Simulation summary

Formula; Symmetry; System; observed; Theory; Remark; Result
Pca2₁ ZrO2 with Ce on 12.5% of cation sites, the dopants filling neighbouring cation planes one after another along a; -; stress-free, Zr28Ce4O64 cell; -; GGA-PBEsol; -; "unit-cell parameter a 5.294 Å; unit-cell dimension along the b axis 5.103 Å; lattice parameter c 5.119 Å"
B1-structure Al0.67Sc0.33N with O at an anion-site fraction of 6.25% and charge-compensating cation vacancies at a cation-site fraction of 2.08%; -; stress-free, one quasi-random Al31Sc16N45O3 cell; -; r2SCAN+rVV10; not checked against measurements; unit-cell parameter a 4.211 Å
wurtzite AlN with B on 8.33% of the cation sites, with the dopants filling whole columns along c; -; stress-free, Al44B4N48 cell; -; LDA; not checked against measurements; "unit-cell parameter a 3.047 Å; lattice parameter c 4.868 Å"
wurtzite AlN co-doped with Li (4.17% of cation sites) and P (4.17% of cation sites); -; stress-free, one quasi-random Al44Li2P2N48 cell; -; HSE06; not checked against measurements; "unit-cell parameter a 3.099 Å; lattice parameter c 4.960 Å"
cubic C; Fd-3m; -; a = 3.57 Å (diamond, experimental reference value); r²SCAN; -; a-axis lattice constant 3.558 Å
cubic W; Im-3m; under a constant hydrostatic pressure of 8 GPa; W (Im-3m) at ambient pressure: a = 3.16 Å (powder, Debye-Scherrer X-ray diffraction); RPBE; -; a-axis lattice constant 3.168 Å
In-substituted polar orthorhombic ZrO2 with In on 6.25% of cation sites and 1.56% of the O sites vacant to compensate it; -; (111) film at 0% biaxial strain, one quasi-random Zr30In2O63 cell; -; r²SCAN; not checked against measurements; "unit-cell parameter a 5.293 Å; unit-cell dimension along the b axis 5.080 Å; lattice parameter c 5.109 Å"
polar orthorhombic (Pca21) HfO2 with Al on 6.25% of the cation sites and Ta on 6.25% of the cation sites; -; stress-free, one quasi-random Hf28Al2Ta2O64 cell; -; r²SCAN; not checked against measurements; "unit-cell parameter a 5.256 Å; unit-cell dimension along the b axis 4.991 Å; lattice parameter c 5.036 Å"